{"compound": "CHCCHCCF2(ads) → CCCHCCF2(ads) + H(ads) on Al/Cu-terminated θ-CuAl2(101)", "method": "r²SCAN+rVV10//rev-vdW-DF2", "remark": "the same calculation in rev-vdW-DF2 missed its lab check; the surface itself rearranges", "activation barrier from the adsorbed reactant [eV]": 1.18, "energy of the transition state relative to the gas-phase reactant [eV]": -2.21}
{"compound": "Zn at the symmetric tilt GB in hcp Ru with boundary plane (20-21) and tilt axis [1-210]", "system": "substituting for Ru, 4.18 solute atoms per nm²", "method": "LAK + Landauer transport", "remark": "the same calculation in r2SCAN missed its lab check on pure metals' clean boundaries; may not be converged", "specific resistance added to the clean boundary's [fΩ m²]": 0.233, "specific resistance [fΩ m²]": 0.700, "mean electron reflection probability [%]": 51.3, "Landauer conductance per area [×10¹⁵ S/m²]": 0.7331}
{"compound": "an O vacancy near the interface of amorphous La2O3 on amorphous SiO2", "system": "1.2 Å into the amorphous SiO2 from interface 1, total charge 0, reaction: Si-Si + H2 → Si-H + H-Si", "method": "r²SCAN+rVV10", "remark": "one path at one site in one model; may include a change elsewhere in the stack; not checked against measurements", "forward barrier [eV]": 2.18, "reverse barrier [eV]": 2.55, "reaction energy (final less initial state) [eV]": -0.37}
{"compound": "TiF4/NH3/H2 thermal ALD of TiN (dosed in that order) on N/Ti-terminated TiN(100)", "system": "doses: 10 Pa for 2 s then 100 Pa for 10 s then 100 Pa for 10 s, with 5 s purges", "method": "a mean-field microkinetic model on optB88-vdW//rev-vdW-DF2 (worse than guessing on published processes)", "remark": "this model missed its lab check; the model lacks some of a nitride's states, so a lack of growth may be false; no growth of TiN; that may be false, as this functional puts deposition too far uphill", "net N growth per cycle (100 °C) [atoms/nm²]": 0.00, "net Ti growth per cycle (100 °C) [atoms/nm²]": 0.00, "net N growth per cycle (200 °C) [atoms/nm²]": 0.00, "net Ti growth per cycle (200 °C) [atoms/nm²]": 0.00, "net N growth per cycle (300 °C) [atoms/nm²]": 0.00, "net Ti growth per cycle (300 °C) [atoms/nm²]": 0.00}
{"compound": "surface reaction N2O_ads → N2_ads + O_ads on Ir(111) with 2.9 × 10¹⁴ cm⁻² of preadsorbed CH2CHCH2", "system": "1.03 nm² cell", "method": "harmonic transition-state theory on RPBE//rev-vdW-DF2", "remark": "the reactant is unbound in this method, so this means little", "log10 of the forward rate constant in s⁻¹ (200 °C)": 12.8, "log10 of the forward rate constant in s⁻¹ (300 °C)": 12.8, "log10 of the forward rate constant in s⁻¹ (400 °C)": 12.9}
{"compound": "4H-SiC", "space_group": "P63mc", "system": "F on C's site next to vanadium (V, which isn't a vacancy) on Si's site, 4H polytype, charge +1, spin 3/2, on the hexagonal site of C and the quasi-cubic site of Si, about C1 symmetry, nucleus: F with 2 Si at 1.91 Å and 1 V at 2.05 Å, part of the defect, 2.05 Å from the atom with the most spin", "method": "r²SCAN on HSE06 geometries", "remark": "this charge is never the stable one; a state with opposed spins is lower; the ground state is unsure; in a test radical the isotropic part was over 25% off the all-electron value", "isotropic ¹⁹F hyperfine coupling a [MHz]": 330, "axial ¹⁹F hyperfine coupling b (A∥ = a + 2b) [MHz]": 26.8}
{"compound": "α-quartz SiO2(0001) with a geminal silanol density of 9.7 nm⁻²", "system": "Cl atom (bonded to In; one of 3 alike) of intact adsorbed InCl3, coverage 0.70 per nm²", "method": "r²SCAN ΔSCF on r²SCAN+rVV10 geometries", "remark": "its lab check passed, but had no case like this", "core-level Cl 2p3/2 binding energy (from the vacuum level of the adsorbate-free surface, calibrated to one measured line) [eV]": 204.54}
{"compound": "the gas-phase protolysis W(CH3)5(OH) + H2O → W(CH3)4(OH)2 + CH4", "method": "transition-state theory with Eckart tunneling on PBE0-D3(BJ)//ωB97X-D3(BJ)", "remark": "the same calculation in ωB97M-V missed its lab check on rates", "log10 of the rate constant in cm³ molecule⁻¹ s⁻¹ (100 °C, high-pressure limit)": -20.9, "log10 of the rate constant in cm³ molecule⁻¹ s⁻¹ (200 °C, high-pressure limit)": -19.7, "log10 of the rate constant in cm³ molecule⁻¹ s⁻¹ (300 °C, high-pressure limit)": -18.8, "log10 of the rate constant in cm³ molecule⁻¹ s⁻¹ (400 °C, high-pressure limit)": -18.2}
{"compound": "AlCl/Rh(100)", "system": "1.16 nm² cell", "method": "rev-vdW-DF2", "remark": "not checked against measurements", "mean adsorption energy per adsorbate (negative if bound) (0.9 per nm²) [eV]": -3.78, "mean adsorption energy per adsorbate (negative if bound) (6.9 per nm²) [eV]": -3.93, "mean adsorption energy per adsorbate (negative if bound) (8.6 per nm²) [eV]": -3.82, "mean adsorption energy per adsorbate (negative if bound) (10.3 per nm²) [eV]": -3.66, "mean adsorption energy per adsorbate (negative if bound) (11.2 per nm²) [eV]": -3.42}
{"compound": "amorphous gallium-zinc oxide (2:1 Ga:Zn)", "system": "O atom (neighbours Ga at 1.85 Å (which has 4 O), Ga at 1.86 Å (4 O), Ga at 1.93 Å (3 O); 3.13 Å from the defect) at an O vacancy (charge 0; the missing O was bonded to 3 Ga; nearest metals Ga at 1.4 Å, Ga at 1.6 Å, Ga at 2.3 Å, Ga at 3.4 Å and Zn at 3.4 Å), 1 eV broadening, energy scale calibrated to ZnO's measured peak", "method": "r²SCAN with half a core hole", "remark": "not checked against measurements; a learned potential made the glass", "peak cross-section of the O K-edge absorption (1st of 3 peaks) [Mb]": 1.02, "peak cross-section of the O K-edge absorption (2nd of 3 peaks) [Mb]": 1.40, "peak cross-section of the O K-edge absorption (3rd of 3 peaks) [Mb]": 0.48}
{"compound": "SnF4 (bulk)", "space_group": "I4/mmm", "system": "etch reaction SnF4(s) + 2 HBr(g) → SnF2Br2(g) + 2 HF(g)", "method": "RPBE//r²SCAN+rVV10", "remark": "only r2SCAN+rVV10 has a lab check's verdict", "overall reaction energy per atom removed [eV]": -0.83}
{"compound": "Cu3 Sn1", "space_group": "No. 59", "system": "cleavage along the (010) plane, D0a structure, axes b < c < a, cut between atomic planes 2.14 Å apart, with Cu and Sn outermost on both sides", "method": "DFT (r2SCAN)", "rigid separation energy (at a rigid opening of 1.05 Å) [J/m²]": 1.427, "rigid separation energy (at a rigid opening of 1.4 Å) [J/m²]": 1.747, "rigid separation energy (at a rigid opening of 1.9 Å) [J/m²]": 1.998, "rigid separation energy (at a rigid opening of 2.6 Å) [J/m²]": 2.161, "rigid separation energy (at a rigid opening of 3.6 Å) [J/m²]": 2.232, "rigid separation energy (rigidly separated, far apart) [J/m²]": 2.257}
{"compound": "amorphous multicomponent oxide with In, Ga and Zn cations in a mole ratio of 2:1:3", "system": "Zn atom (with a share of the trapped electrons; neighbours O at 1.92, 1.97 and 1.97 Å; nearest metal In at 2.80 Å; 4.25 Å from the defect) at interstitial H (charge -1; as a hydroxyl; nearest metals Zn at 2.5 Å, In at 2.7 Å, Zn at 2.7 Å, Zn at 2.8 Å and In at 3.1 Å)", "method": "DFT (r2SCAN)", "remark": "not checked against measurements; a learned potential made the glass; metals trap two of the electrons, and in HSE06 such forms are almost never as stable as charge +1; includes a lasting rearrangement of the glass; without the cell's charged background, about 0.2 eV higher per unit of positive charge; with the core hole its sign may differ", "initial-state Zn 1s binding-energy shift (relative to its element's mean in the defect-free film) [eV]": 0.74, "initial-state Zn 1s binding-energy shift (relative to the same atom without the defect) [eV]": 0.48}
{"compound": "rutile (TiO2)", "system": "Mn_Ti defect, charge +1, spin 2, about C1 symmetry, nucleus: O with 1 Mn at 1.96 Å and 2 Ti at 2.19 Å, 1.96 Å from the atom with the most spin", "method": "DD-PBE0 on HSE06 geometries", "remark": "a lower, rearranged state exists", "isotropic ¹⁷O hyperfine coupling a [MHz]": -9.39, "axial ¹⁷O hyperfine coupling b (A∥ = a + 2b) [MHz]": -29.0, "quadrupole coupling eQVzz/h of ¹⁷O [MHz]": -10.7, "net spin on the atom (in its Voronoi cell) [electrons]": 0.762}
{"compound": "HfSiO4", "space_group": "I41/amd", "system": "B on Si's site next to a vacancy of O, charge 0, spin 1/2, about Cs symmetry, nucleus: Hf with 8 O at 2.12 to 2.29 Å, 6.58 Å from the atom with the most spin", "method": "r²SCAN on HSE06 geometries", "remark": "hardly checked against measurements for such a metal; the orbital term is left out, and may be large; the isotropic part lacks core polarization", "isotropic ¹⁷⁷Hf hyperfine coupling a [MHz]": 17.9, "axial ¹⁷⁷Hf hyperfine coupling b (A∥ = a + 2b) [MHz]": 0.61}
{"compound": "reaction Mo((CH3)3CN)2Cl2* → Mo(CH3C(CH2)(CH3)N)((CH3)3CN)Cl2* + H* on Mo(110) precovered with 5.7 CH3 per nm²", "system": "1.75 nm² cell", "method": "harmonic transition-state theory on rev-vdW-DF2", "remark": "this method missed its lab check on clean surfaces' barriers; may be too fast, as any rise to the separated fragments isn't counted", "log10 of the reaction probability per collision from the gas (300 °C, if the layer doesn't block it)": 0.0}